When HfPdCu2 in Pmmn is calculated with r2SCAN, the main component Vzz of the EFG tensor at Hf is -8.32 ×10²¹ V/m², the EFG asymmetry (Hf) is 0.41, the Hf quadrupolar coupling constant CQ (absolute value) is 678 MHz, the highest-frequency Hf NQR line is 143 MHz, the main component Vzz of the EFG tensor at Pd is 11.0 ×10²¹ V/m² and the EFG asymmetry (Pd) is 0.69.